DFT results

[r2SCAN+rVV10] a-Te0.58Ge0.32Se0.1 (remark: a learned potential made the glass): density = 5.228 g/cm³, Young's modulus = 20.8 GPa, mean coordination = 2.70, mean bond length = 2.634 Å, formation energy = 0.0229 eV/atom
[r2SCAN+rVV10] amorphous Ge29S40Te31 (remark: a learned potential made the glass): density = 3.952 g/cm³, Young's modulus = 17.5 GPa, mean coordination = 2.58, mean bond length = 2.403 Å, formation energy = -0.140 eV/atom
[r2SCAN+rVV10] amorphous silicon yttrium oxynitride (Si0.65Y0.35O0.482N0.895) (remark: a learned potential made the glass): density = 3.861 g/cm³, Young's modulus = 149 GPa, mean coordination of the cations = 4.84, mean bond length = 2.033 Å, formation energy = -2.03 eV/atom
[r2SCAN+rVV10] a-Si0.8Ti0.15Al0.05Ox (remark: a learned potential made the glass): density = 2.374 g/cm³, Young's modulus = 63.8 GPa, mean coordination of the cations = 4.05, mean bond length = 1.660 Å, formation energy = -3.01 eV/atom
[r2SCAN+rVV10] a-In0.4Zn0.4Ga0.1Sn0.1O1.35 (remark: a learned potential made the glass): density = 6.313 g/cm³, Young's modulus = 111 GPa, mean coordination of the cations = 5.04, mean bond length = 2.068 Å, formation energy = -1.73 eV/atom
[r2SCAN+rVV10] a-Al0.55Lu0.26Sr0.19O1.41 (remark: a learned potential made the glass): density = 5.016 g/cm³, Young's modulus = 95.5 GPa, mean coordination of the cations = 5.00, mean bond length = 2.100 Å, formation energy = -3.37 eV/atom
[r2SCAN+rVV10] a-TaNbOx (Ta:Nb = 84:16) (remark: a learned potential made the glass): density = 6.925 g/cm³, Young's modulus = 91.8 GPa, mean coordination of the cations = 5.65, mean bond length = 1.956 Å, formation energy = -3.00 eV/atom
[r2SCAN+rVV10] amorphous Ti61Nb16Ta5Te18 oxide (remark: a learned potential made the glass): density = 4.602 g/cm³, Young's modulus = 95.3 GPa, mean coordination of the cations = 5.36, mean bond length = 1.944 Å, formation energy = -2.82 eV/atom
[r2SCAN+rVV10] amorphous Ti21Ge6La5Te68 oxide (remark: a learned potential made the glass): density = 5.141 g/cm³, Young's modulus = 52.4 GPa, mean coordination of the cations = 4.53, mean bond length = 1.997 Å, formation energy = -1.72 eV/atom
[r2SCAN+rVV10] a-Ga0.51Si0.3Zn0.19O1.55 (remark: a learned potential made the glass): density = 4.237 g/cm³, Young's modulus = 91.2 GPa, mean coordination of the cations = 4.32, mean bond length = 1.836 Å, formation energy = -2.25 eV/atom
[r2SCAN+rVV10] amorphous Sn44Al34In22 oxide (remark: a learned potential made the glass): density = 5.656 g/cm³, Young's modulus = 134 GPa, mean coordination of the cations = 5.39, mean bond length = 2.015 Å, formation energy = -2.21 eV/atom
[r2SCAN+rVV10] amorphous As13Te63Se24 (remark: a learned potential made the glass): density = 5.343 g/cm³, Young's modulus = 18.5 GPa, mean coordination = 2.32, mean bond length = 2.687 Å, formation energy = 0.0849 eV/atom
[r2SCAN] amorphous Ni46Fe29Zr16Mo9 (remark: a learned potential made the glass): density = 8.327 g/cm³, mean coordination = 12.3, mean bond length = 2.654 Å, formation energy = -0.0470 eV/atom
[a learned potential] a-Al0.57Si0.43O1.71: density = 2.573 g/cm³, number density = 76.63 atoms/nm³, mean coordination of the cations = 4.201
[r2SCAN] Fe0.74Sc0.14Si0.12 amorphous alloy (remark: a learned potential made the glass): density = 6.319 g/cm³, mean coordination = 12.3, mean bond length = 2.662 Å, formation energy = -0.0527 eV/atom
[r2SCAN+rVV10] melt-quenched amorphous Ta0.56Al0.3Si0.14Ox (remark: a learned potential made the glass): density = 5.870 g/cm³, Young's modulus = 86.7 GPa, mean coordination of the cations = 4.99, mean bond length = 1.869 Å, formation energy = -3.05 eV/atom